Simulation summary

compound & method & G [GPa] & elastic modulus [GPa] & Poisson's ratio ν & density [g/cm³] & bulk modulus −V(∂P/∂V) [GPa] & universal anisotropy index A^U \\
\hline
protoamphibole Mg7Si8O22F2 & r²SCAN & 54.8 & 138 & 0.26 & 2.94 & 90.0 & 0.54 \\